Calculated properties

LAK gives SrMg4Si3 (space group P4/mmm) a N(E) within ~0.2 eV of EF of 0.060 states/eV per atom.